tin(IV) fluoride (space group No. 139), -1.6% (001) biaxial strain; SCAN; directionally averaged hole effective mass (harmonic mean) 2.921 m₀
ordered Ga0.75Al0.25P (space group No. 160), +2.4% (0001) biaxial strain; GGA-PBE; directionally averaged hole effective mass (harmonic mean) 0.238 m₀; strain energy 12.71 meV per atom; mean in-plane normal stress in the tension-positive convention 4.003 GPa
Ta2NbVO10 (space group Pm), -0.8% biaxial strain in the (001) plane; GGA-PBE; directionally averaged hole effective mass (harmonic mean) 2.777 m₀; strain energy 1.465 meV per atom; mean in-plane normal stress in the tension-positive convention -1.911 GPa
trigonal selenium (space group No. 152); PBE+D3(BJ) (remark: doubtful: it relaxed to a cell whose proportions differ from the given one's by over 8%); directionally averaged hole effective mass (harmonic mean) 0.233 m₀; vs expt.: hole mass 1.4 m_e (trigonal, density-of-states)
ordered Na0.75Li0.25Ge (space group No. 62); GGA-PBEsol; directionally averaged hole effective mass (harmonic mean) 0.357 m₀
titanium tin sulfide TiSnS4 (space group No. 164), +1.6% (0001) biaxial strain; TPSS (remark: doubtful: the gap is so narrow that the bands may be inverted); directionally averaged hole effective mass (harmonic mean) 0.630 m₀
octalithium plumbate (space group No. 148), +1.6% uniaxial deformation along [0001]; GGA-PBE (remark: doubtful); directionally averaged hole effective mass (harmonic mean) 1.563 m₀
gallium indium phosphide Ga5InP6 (space group No. 156), fixed Ga5InAs6 cell; r²SCAN; directionally averaged hole effective mass (harmonic mean) 0.218 m₀
ordered Ba0.5Sr0.5ZrO3 (space group No. 225); r²SCAN (remark: doubtful); directionally averaged hole effective mass (harmonic mean) 1.272 m₀
ordered In1.5Ga0.5O3 (space group No. 146); GGA-PBEsol (remark: doubtful); directionally averaged hole effective mass (harmonic mean) 1.679 m₀
indium copper oxide InCu7O4 (space group No. 12), +2.4% (001) biaxial strain; optB88-vdW; directionally averaged hole effective mass (harmonic mean) 1.231 m₀; strain energy 1.164 meV per atom; mean in-plane normal stress in the tension-positive convention 0.659 GPa
GeSi2N4 (space group No. 160), under 16 GPa pressure; TPSS; directionally averaged hole effective mass (harmonic mean) 0.849 m₀